MnBAsO (space group No. 26), under 3 GPa / HSE06 / maximum spin magnetic moment on a single atom: 4.046 μB
ZrVS3Se (space group Pm), -1.5% uniaxial strain along [010] / HISS (remark: doubtful: the run may have ended in a false, metastable or unconverged electronic or spin state) / maximum spin magnetic moment on a single atom: 1.726 μB
BaCr2O5 (barium chromium oxide) (space group No. 59), under uniaxial strain of +1.5% in the [001] direction / HSE06 (remark: doubtful: the result may have an error that comes from the set-up or the analysis) / maximum spin magnetic moment on a single atom: 1.636 μB
CsAuMnTe2 (cesium gold manganese telluride) (space group No. 67), spiral magnetic structure, 120° turn angle / LDA / maximum spin magnetic moment on a single atom: 4.170 μB / energy relative to the ferromagnetically initialized state: -288.2 meV per Mn atom
CoCrS2Br2, sheet, +2% uniaxial strain along a shortest lattice vector / PBEsol / maximum spin magnetic moment on a single atom: 2.826 μB / strain energy per atom: 2.992 meV per atom / in-plane uniaxial stress (+ tensile, − compressive): 1.920 N/m
WCo4Al5 intermetallic (space group No. 123) / r2SCAN+SOC / maximum spin magnetic moment on a single atom: 0.602 μB / magnitude of the largest atomic orbital magnetic moment: 0.012 μB
Rb2LiHoF6 (rubidium lithium holmium fluoride) (space group No. 225) / HSE06 / maximum spin magnetic moment on a single atom: 3.927 μB
BaNiO2 (barium nickel oxide) (space group No. 152), 120° spin configuration / LDA+U / maximum spin magnetic moment on a single atom: 1.528 μB / energy relative to the FM-initialized state: 14.77 meV per Ni atom